Relaxed structures from a DFT study of perovskite SrTiO3; (111) film at +2% biaxial strain

They can include metastable forms, forms that only their symmetry keeps from distorting, and reference structures, such as a clean host or a free molecule. Many lattices were held, and may come from another functional. Learned potentials proposed many of the starting structures, and made any amorphous part.

A crystal, started in the perovskite structure (SrTiO3), relaxed in PBEsol while clamped as a (111) film:
{"group": "Cc", "cell": {"a": 9.466, "b": 5.615, "c": 5.503, "beta": 123.87}, "sites": [["O", "4a", 0.0227, 0.4845, 0.025], ["O", "4a", 0.2592, 0.2209, 0.9981], ["O", "4a", 0.4936, 0.4866, 0.9669], ["Sr", "4a", 0.2508, 0.25, 0.5042], ["Ti", "4a", 0.4988, 0.25, 0.2562]]}
